DFT results

We ran r2SCAN+rVV10 on the thallium erbium zirconium selenide Tl3Er3ZrSe8 (R-3m, no. 166) and found that its electron effective mass for density of states calculations is 1.1 m₀, its CB effective density of states at 300 K is 3e+19 cm^-3, its energy separation to the next conduction band is 0.15 eV, its hole effective mass is 0.31 m₀, its m_h* (DOS) is 0.37 m₀ and its effective DOS N_v (T = 300 K) is 5.7e+18 cm^-3.

We ran r2SCAN on marcasite-type OsP2 (Pnnm) and found that its electron effective mass for density of states calculations is 1.3 m₀, its CB effective density of states at 300 K is 3.6e+19 cm^-3, its energy separation to the next conduction band is 0.34 eV, its hole effective mass is 0.92 m₀, its m_h* (DOS) is 2.5 m₀ and its effective DOS N_v (T = 300 K) is 1e+20 cm^-3.

We ran r2SCAN on the sodium strontium thorium oxide Na2SrThO4 (P2/m, no. 10) and found that its electron effective mass for density of states calculations is 0.49 m₀, its CB effective density of states at 300 K is 8.6e+18 cm^-3, its energy separation to the next conduction band is 0.78 eV, its hole effective mass is 3.4 m₀, its m_h* (DOS) is 4.2 m₀ and its effective DOS N_v (T = 300 K) is 2.2e+20 cm^-3.

When C10H12CdN2O8S2 (P21/c) is calculated with r2SCAN+rVV10, the electron effective mass for density of states calculations is 11 m₀, the CB effective density of states at 300 K is 9.2e+20 cm^-3, the energy separation to the next conduction band is 0.00 eV, the hole effective mass is 5.5 m₀, the m_h* (DOS) is 6.7 m₀ and the effective DOS N_v (T = 300 K) is 4.4e+20 cm^-3.

When the cesium cerium plutonium telluride Cs3Ce2PuTe6 (C2/m, no. 12) is calculated with r2SCAN+rVV10, the electron effective mass for density of states calculations is 14 m₀, the CB effective density of states at 300 K is 1.3e+21 cm^-3, the splitting between the lowest CB and the next like-spin CB is 0.00 eV, the exchange splitting between the conduction band minima of the two spin channels is 0.77 eV, the m_h* (DOS) is 17 m₀ and the effective DOS N_v (T = 300 K) is 1.8e+21 cm^-3.

When the potassium magnesium vanadium oxide K2MgV2O7 (P42/mnm, no. 136) is calculated with r2SCAN, the electron effective mass for density of states calculations is 20 m₀, the CB effective density of states at 300 K is 2.3e+21 cm^-3, the energy separation to the next conduction band is 0.00 eV, the hole effective mass is 6.0 m₀, the m_h* (DOS) is 5.8 m₀ and the effective DOS N_v (T = 300 K) is 3.5e+20 cm^-3.

When CaAuScTe3 (Cmcm) is calculated with r2SCAN+rVV10, the electron effective mass for density of states calculations is 1.5 m₀, the CB effective density of states at 300 K is 4.6e+19 cm^-3, the energy separation to the next conduction band is 0.00 eV, the hole effective mass is 0.37 m₀, the m_h* (DOS) is 0.66 m₀ and the effective DOS N_v (T = 300 K) is 1.3e+19 cm^-3.

We ran r2SCAN on B3Be3F4NaO9Sr3 (R3m, no. 160) and found that its electron effective mass for density of states calculations is 0.54 m₀, its CB effective density of states at 300 K is 9.8e+18 cm^-3, its energy separation to the next conduction band is 1.19 eV, its hole effective mass is 2.2 m₀, its m_h* (DOS) is 2.1 m₀ and its effective DOS N_v (T = 300 K) is 7.6e+19 cm^-3.

When the lanthanum thulium sulfide LaTmS3 (Pnma, no. 62) is calculated with r2SCAN, the electron effective mass for density of states calculations is 0.47 m₀, the CB effective density of states at 300 K is 8.2e+18 cm^-3, the energy separation to the next conduction band is 0.13 eV, the hole effective mass is 1.5 m₀, the m_h* (DOS) is 1.4 m₀ and the effective DOS N_v (T = 300 K) is 4.1e+19 cm^-3.

When the cesium cadmium scandium bromide CsCd2ScBr8 (C2/m, no. 12) is calculated with r2SCAN+rVV10, the electron effective mass for density of states calculations is 1.8 m₀, the CB effective density of states at 300 K is 6.2e+19 cm^-3, the energy separation to the next conduction band is 0.40 eV, the hole effective mass is 2.2 m₀, the m_h* (DOS) is 2.9 m₀ and the effective DOS N_v (T = 300 K) is 1.3e+20 cm^-3.

When Th(NO3)2(OH)2·2H2O (C2/c, no. 15) is calculated with r2SCAN+rVV10, the electron effective mass for density of states calculations is 6.2 m₀, the CB effective density of states at 300 K is 3.8e+20 cm^-3, the energy separation to the next conduction band is 0.07 eV, the hole effective mass is 24 m₀, the m_h* (DOS) is 22 m₀ and the effective DOS N_v (T = 300 K) is 2.7e+21 cm^-3.

When the barium iron chloride Ba2FeCl6 (P21/c, no. 14) is calculated with r2SCAN+U+rVV10, the electron effective mass for density of states calculations is 20 m₀, the CB effective density of states at 300 K is 2.3e+21 cm^-3, the splitting between the lowest CB and the next like-spin CB is 0.16 eV, the hole effective mass is 27 m₀, the m_h* (DOS) is 12 m₀ and the effective DOS N_v (T = 300 K) is 1e+21 cm^-3.